HfZrSe2Te2 (space group P2/m), +2.4% uniaxial strain along [001] by rVV10 → V/N 29.3 Å^3/atom
ScInSb2S6, ultrathin sheet by HSEsol (remark: doubtful) → ionization potential (IP) 6.10 eV